Simulation summary

Mn3Tl2F8 in R-3m, rhombohedral (wavelength: 193) was studied in HSE06 with independent particles, where its α at 193 nm based on the HSE06 electronic structure equals 41.40 per μm, its electronic dielectric constant ε∞ (HSE06, IPA) equals 2.57 and its Abbe number νd calculated with HSE06 bands equals 30.8. Within HSE06 with independent particles, MnCs3F7 in P4/mbm, tetragonal (wavelength: 193) is found to have an α at 193 nm based on the HSE06 electronic structure of 7.07 per μm, an electronic dielectric constant ε∞ (HSE06, IPA) of 2.46 and an Abbe number νd calculated with HSE06 bands of 53.6. Within HSE06 with independent particles, CdMgO2 in Pna21, orthorhombic (wavelength: 193) is found to have an α at 193 nm based on the HSE06 electronic structure of 27.36 per μm, an electronic dielectric constant ε∞ (HSE06, IPA) of 3.32 and an Abbe number νd calculated with HSE06 bands of 13.0.